DFT results

1. Au2InGaS4 in I-42m: DFT (r2SCAN) density 6.493 g/cm³, mean distance to the nearest neighbour 2.379 Å, lattice constant a 5.563 Å, mean distance from the Au site to its 4 nearest neighbours 2.500 Å
2. VFeCoAg in No. 47: DFT (PBEsol) (remark: doubtful) density 9.173 g/cm³, mean distance to the nearest neighbour 2.546 Å, lattice constant a 3.455 Å, lattice constant b 3.740 Å, lattice constant c 3.833 Å, mean distance from the Ag site to its 12 nearest neighbours 2.601 Å
3. FeNO4 in C2: DFT (PBEsol) density 3.096 g/cm³, mean distance to the nearest neighbour 1.460 Å, lattice constant a 6.568 Å, lattice constant b 6.668 Å, lattice constant c 6.556 Å, β of the conventional cell 90.40 °
4. ScTiCu in No. 129: DFT (r2SCAN) density 4.970 g/cm³, mean distance to the nearest neighbour 2.708 Å, lattice constant a 3.089 Å, lattice constant c 10.95 Å, mean distance from the Sc site to its 13 nearest neighbours 3.125 Å
5. LiO2Br in No. 138: rev-vdW-DF2 density 3.507 g/cm³, mean distance to the nearest neighbour 1.830 Å, lattice constant a 4.847 Å, mean distance from the Br site to its 2 nearest neighbours 1.783 Å
6. CsRbNiI5 in Imm2: hybrid DFT (HSE06) density 4.114 g/cm³, mean distance to the nearest neighbour 2.957 Å, lattice constant a 8.329 Å, lattice constant b 8.408 Å, lattice constant c 10.51 Å, mean distance from the I site to its first shell of neighbours 2.625 Å
7. KNa2Bi in Pmmn: DFT (PBEsol) density 3.545 g/cm³, mean distance to the nearest neighbour 3.333 Å, lattice constant a 5.477 Å, lattice constant b 7.151 Å, lattice constant c 7.034 Å, mean distance from the K site to its 16 nearest neighbours 4.047 Å
8. Co7Ge in No. 225: DFT (r2SCAN) density 9.016 g/cm³, mean distance to the nearest neighbour 2.509 Å, lattice constant a 7.097 Å, mean distance from the Co site to its 12 nearest neighbours 2.509 Å